the dissociation of adsorbed SiH4 into adsorbed SiH3 and H on (CH3)3CN-precovered Mo(110) (2.9 (CH3)3CN per nm²) (slab area 1.75 × 10⁻¹⁴ cm² per cell) was studied in optB88-vdW//rev-vdW-DF2 (remark: the same calculation in rev-vdW-DF2 missed its lab check on clean surfaces' barriers; it may split as it lands), where its Ea from the adsorbed reactant equals 0.19 eV.
the reaction Rh(C2H4)2(Cp)* → Rh(cyclo[CCHCHCHCH])(C2H4)2* + H* on Rh(111) precovered with 1.9 (Cp) per nm² (slab area 1.57 × 10⁻¹⁴ cm² per cell) was studied in r²SCAN+rVV10//rev-vdW-DF2 (remark: the same calculation in rev-vdW-DF2 missed its lab check on clean surfaces' barriers; the slab's lower magnetic state isn't used), where its Ea from the adsorbed reactant equals 0.38 eV and its ΔETS relative to the clean surface (gas-phase reference for both) equals 0.26 eV.
the reaction SiH2F* → SiHF* + H* on Si-terminated NiSi2(111) was studied in r²SCAN+rVV10//rev-vdW-DF2 (remark: the same calculation in rev-vdW-DF2 missed its lab check), where its Ea from the adsorbed reactant equals 0.71 eV.
the reaction Ru(cyclo[CCHCHCHCH])(Cp)* → Ru(Cp)* + cyclo[CCHCHCHCH]* on Ru(0001) was studied in optB88-vdW//rev-vdW-DF2 (remark: the same calculation in rev-vdW-DF2 missed its lab check), where its Ea from the adsorbed reactant equals 0.77 eV.
the elementary step SiBrCl3* + * → SiBrCl2* + Cl* on Mo3Si(110) with Si termination was studied in RPBE//rev-vdW-DF2 (remark: an adsorbed state has a lower form, perhaps behind a barrier; DFT didn't follow the whole path; the reactant is unbound in this method, so this means little), where its Ea from the adsorbed reactant equals 0.44 eV.
Within rev-vdW-DF2, MoF6(ads) → MoF5(ads) + F(ads) on hexagonal MoSi2(10-11) (Si termination) (remark: this method missed its lab check; the surface itself rearranges) is found to have an Ea from the adsorbed reactant of 0.50 eV and an ETS relative to the gas-phase reactant of -1.32 eV.
the reaction Al(N(CH3)2)3Br* → Al(N(CH3)2)3* + Br* on Al/Sc-terminated Al3Sc(111) was studied in optB88-vdW//rev-vdW-DF2 (remark: the same calculation in rev-vdW-DF2 missed its lab check), where its Ea from the adsorbed reactant equals 0.62 eV.
Within rev-vdW-DF2, CH2CCH(a) → CH2CC(a) + H(a) on IrAl(110)-Al/Ir (remark: this method missed its lab check; a much lower path may exist) is found to have an Ea from the adsorbed reactant of 1.46 eV.
the reaction Cu(acac)2* → Cu(acac)* + acac* on Al-terminated θ-CuAl2(001) precovered with 10.9 O per nm² (1.83 nm² cell, acac: acetylacetonate) was studied in rev-vdW-DF2 (remark: this method missed its lab check on clean surfaces' barriers; the surface itself rearranges; the layer rearranges into a lower form than its reference; an adsorbed state may be short-lived; it may split as it lands; the layer has a lower arrangement that the search missed; counts from the reactant's rearranged layer; the top may be too high, as its layer is in a higher form than the reactant's; only an estimate, as no saddle converged; further bonds break past the saddle), where its Ea from the adsorbed reactant equals 0.06 eV.
CHCCH(a) → CHCC(a) + H(a) on CoSi2(110)-Co/Si was studied in RPBE//rev-vdW-DF2, where its Ea from the adsorbed reactant equals 0.97 eV.
Within optB88-vdW//rev-vdW-DF2, decomposition of adsorbed CH3CH(CH3)NCCHNC(CH3)CH3 to adsorbed CH3CH(CH3)NCCH and adsorbed CH3C(CH3)N on Co/Si-terminated CoSi(100) (remark: the same calculation in rev-vdW-DF2 missed its lab check; the barrier may be too low, as DFT didn't follow the whole path) is found to have an Ea from the adsorbed reactant of 1.44 eV and an ETS relative to the gas-phase reactant of -2.10 eV.
Within rev-vdW-DF2, the reaction Pt(MeCp)(CH3)3* → Pt(cyclo[C(CH2)CHCHCHCH])(CH3)3* + H* on Si-terminated PtSi(011) (axes b < a < c) (remark: this method missed its lab check) is found to have an Ea from the adsorbed reactant of 0.85 eV and an ETS relative to the gas-phase reactant of -0.16 eV.